Calculated properties

| formula | symmetry | functional | birefringence | refractive index | observed |
|---|---|---|---|---|---|
| Ba6Hf5TiO18 | Cmmm | r2SCAN, of the electrons alone, at long wavelengths | 0.001 | 2.135 | - |
| PbZrO3 (lead zirconium oxide) | R-3 | r2SCANh, of the electrons alone, at long wavelengths | 0.140 | 2.053 | PbZrO3 (Pbam): refractive index 2.16 (at 589 nm, least principal value) |
| Ca2Zr3O8 | C2/m | r2SCAN0, of the electrons alone, at long wavelengths | 0.178 | 1.839 | - |
| Li2O2 | P-6 | r2SCAN, of the electrons alone, at long wavelengths | 0.306 | 1.658 | - |
| Sb12SiO20 | I23 | r2SCANh, of the electrons alone, at long wavelengths | 0.000 | 2.307 | - |
| SrNb2O4 | Pbcm | r2SCANh, of the electrons alone, at long wavelengths | 1.089 | 2.767 | - |
| β-MnTe2O5 | - | HSE06, on the structure from r2SCAN+U, of the electrons alone, at long wavelengths | 0.064 | 2.028 | - |
| Hf2TiO6 | P21/c | r2SCAN, of the electrons alone, at long wavelengths | 0.099 | 2.254 | - |
| Sc2Si4O11 | C2/c | r2SCAN, of the electrons alone, at long wavelengths | 0.055 | 1.762 | - |
| Na6Be3(BO3)4 | R3c | r2SCAN, of the electrons alone, at long wavelengths | 0.018 | 1.509 | - |
| monoclinic wolframite-type copper(II) tungstate | - | HSE06, on the structure from r2SCAN+U, of the electrons alone, at long wavelengths | 0.064 | 2.238 | - |
| KMg4(PO4)3 | Pnnm | r2SCAN, of the electrons alone, at long wavelengths | 0.008 | 1.563 | - |